According to DFT (r2SCAN), a (101)-oriented Pd$_{2}$Be surface (I4/mmm, No. 139) (outermost layer Pd, subsurface Be) has a work function of 4.39 eV.
At the DFT (r2SCAN) level, a (011)-oriented BaAg$_{2}$GaSn surface (Imm2, No. 44) (outermost layer Ag, subsurface Ag and Ga) shows a work function of 3.92 eV.